{"compound": "wurtzite GaN", "space_group": "P63mc", "system": "B on Ga's site next to Mn on Ga's site, charge +2, spin 1, about Cs symmetry, nucleus: Mn with 4 N at 1.69 to 1.85 Å, part of the defect and with the most spin", "method": "PBEsol on HSE06 geometries", "remark": "not checked against measurements", "manganese-55 quadrupolar coupling constant [MHz]": 16.9}